Calculated properties

HSE predicts that the (10-10) face of TiRhAs (P-62m) (5.6 Å thick) (remark: doubtful: it includes the strain energy of another functional's geometry) has a surface energy σ of 2.11 J/m². r2SCAN0 predicts that Rb replacing Cs (next to 6 H) in Cs3H2Br (P-3m1) (1/12 substitution) has a calculated largest energy gap near the Fermi level of 4.536 eV and a calculated electronic gap between occupied and empty levels of 4.536 eV. SevenNet-0 (machine-learned potential) gives S replacing P in Rb2Mg3GeP4 (C222) (1/16 substitution) a substitution energy E_sub of -1.67 eV. HSE predicts that the (110) face of Al2PSb (I-42d) (6.2 Å thick) has a CBM depth below vacuum of 4.91 eV.